HISS+SOC gives the (11-20) surface of BaPdP [P6₃/mmc, hexagonal] (8.3 Å film) (remark: doubtful) an E_vac − E_CBM of 3.04 eV.
DFT-LDA predicts that the (0001) surface of alpha-gallia (4.5 Å film) has an E_vac − E_CBM of 4.21 eV. When Ga2O3 (β) is measured, the electron affinity is 4 eV (bulk).
vdW-DF2 predicts that the (100) surface of Pb₄CdS₅ [Immm, orthorhombic] (4.1 Å film) (remark: doubtful: the cells may differ in a second way, such as a distortion that only some of them made, so their differences needn't come from the stated change) has an E_vac − E_CBM of 3.66 eV.
HSE gives the (11-20) surface of NiSnBi [R-3m] (4.2 Å film) (remark: doubtful) an E_vac − E_CBM of 4.14 eV.
vdW-DF predicts that the (110) surface of lead(IV) oxide [I4/m, tetragonal] (15.9 Å film) has an E_vac − E_CBM of 7.03 eV.
SCAN predicts that the (11-20) surface of ordered Sn₀.₄Ge₀.₆Se₀.₄Te₀.₆ [R3m, rhombohedral] (8.3 Å film) has an E_vac − E_CBM of 4.11 eV.
DFT-LDA gives the (101) surface of MgZrN₂ [I4₁/amd, tetragonal] (16.0 Å film) an E_vac − E_CBM of 3.54 eV.
HSE predicts that the (100) surface of Ca₃HfZr₂N₆ [C2/m, monoclinic] (7.0 Å film) has an E_vac − E_CBM of 1.95 eV.
DFT-LDA predicts that the (010) surface of Pb₃Sn₂SeTe₄ [Imm2, orthorhombic] (12.6 Å film) has an E_vac − E_CBM of 3.84 eV.
r²SCAN predicts that the (010) surface of CoPTe [Pca21] (5.8 Å film) has an E_vac − E_CBM of 4.42 eV.
r²SCAN predicts that a neutral Sn vacancy (next to 6 S) in a sheet of Sn4TeS7 (36-atom cell) (remark: doubtful) has an E_vac − E_CBM of 5.42 eV.
HISS predicts that the (110) surface of RbLiZnO₂ [C2/m, monoclinic] (12.7 Å film) has an E_vac − E_CBM of 1.04 eV.
r²SCAN+D3(BJ)-ATM predicts that the (100) surface of Ag₂GeSSe₂ [Cmc2₁, orthorhombic] (6.1 Å film) has an E_vac − E_CBM of 4.14 eV.
HSEsol+SOC predicts that the (110) surface of CsRbAu2 [Amm2] (12.1 Å film) has an E_vac − E_CBM of 2.18 eV.
HISS+SOC gives the (110) surface of InGaNAs [Pmc2₁, orthorhombic] (16.4 Å film) an E_vac − E_CBM of 4.45 eV.
HSE predicts that the (110) surface of ScNbCo₂Sb₂ [Pmn2₁, orthorhombic] (11.3 Å film) has an E_vac − E_CBM of 3.47 eV.
rVV10 predicts that a freestanding sheet of platinum diselenide [R-3m, rhombohedral] (3 layers) has an E_vac − E_CBM of 4.88 eV.
GGA-PBEsol gives the (100) surface of ZnInNO [Pca2₁, orthorhombic] (14.7 Å film) an E_vac − E_CBM of 5.10 eV.
r²SCAN+SOC predicts that the (100) surface of ThAsS [P4/nmm, tetragonal] (7.9 Å film) has an E_vac − E_CBM of 3.95 eV.
GGA-PBEsol predicts that the (100) surface of InAl₂NP₂ [Imm2, orthorhombic] (9.4 Å film) has an E_vac − E_CBM of 4.21 eV.
HSE gives the (100) surface of BaSbO2Cl [Cmcm] (11.6 Å film) an E_vac − E_CBM of 2.78 eV.
HSE predicts that the (11-20) surface of CdAl₄As₄Se [R3m, rhombohedral] (6.1 Å film) has an E_vac − E_CBM of 4.64 eV.
HSEsol predicts that the (010) surface of Al5As3Sb2 [Cm] (8.3 Å film) has an E_vac − E_CBM of 4.06 eV.
r²SCAN gives the (010) surface of In₂HfSiO₇ [Cm, monoclinic] (13.2 Å film) an E_vac − E_CBM of 3.94 eV.